Calculated properties

According to PBEsol, rhombohedral Ca4 O5 Zn1 (space group No. 166) has a harmonic mean of the directional hole effective masses of 0.916 m_e. At the HSE06 level, a two-dimensional (2D) nanosheet of Pt1 S8 Sn1 Zr2 shows a CBM depth below vacuum of 5.27 eV. According to r2SCAN, HfTiO4 (space group P-421m) (remark: doubtful) has a m$_e$* of 3.57 m_e. At the revPBE level, orthorhombic Ag3 Au1 (space group No. 65) shows a volume per atom of 18.7 Å^3/atom.